Simulation summary

| Formula | Symmetry | Theory | Remark | Magnetic moment [μB/atom] |
|---|---|---|---|---|
| CsAl(SeO4)2 | P-3 | r2SCAN meta-GGA | - | 0.0 |
| Cu$_{4}$MnSe$_{4}$ | P$\bar{4}$3m, cubic | r2SCAN meta-GGA | - | 0.0 |
| Ge$_{2}$TeSe | P2$_{1}$/m, monoclinic | r2SCAN meta-GGA | - | 0.0 |
| Zr$_{3}$SnO$_{8}$ | P$\bar{1}$, triclinic | r2SCAN meta-GGA | - | 0.0 |
| Bi$_{8}$S$_{3}$ | R$\bar{3}$m, rhombohedral | r2SCAN+D4 | - | 0.0 |
| C$_{5}$N$_{4}$ | I$\bar{4}$3m, cubic | HSE06 hybrid DFT | - | 0.0 |
| Mn$_{2}$Al | I4/mmm, tetragonal | r2SCAN+rVV10 | - | 0.0 |
| Co$_{2}$ZnSi | P4/mmm, tetragonal | r2SCAN meta-GGA | - | 0.0 |
| KCaBO$_{3}$ | C2/c, monoclinic | r2SCAN0 | - | 0.0 |
| DyMoO$_{4}$Br | P$\bar{1}$, triclinic | r2SCAN meta-GGA | 4f moments left out | 0.0 |
| Pr$_{2}$Ir$_{3}$Al$_{9}$ | Cmcm, orthorhombic | r2SCAN meta-GGA | 4f moments left out | 0.0 |
| Fe$_{3}$Se$_{8}$ | R$\bar{3}$, rhombohedral | r2SCAN meta-GGA | the magnetic order is undecided | 0.3 |
| Rb$_{2}$PaF$_{7}$ | C2/c, monoclinic | r2SCAN+rVV10 | - | 0.0 |
| Ni$_{5}$Rh$_{4}$ | I4/mmm, tetragonal | DFT-LDA | the magnetic order is undecided | 0.3 |
| Hf$_{2}$Ni$_{2}$P$_{3}$ | C2/m, monoclinic | r2SCAN meta-GGA | - | 0.0 |
| CaGd$_{2}$O$_{4}$ | Pnma, orthorhombic | r2SCAN meta-GGA | - | 0.0 |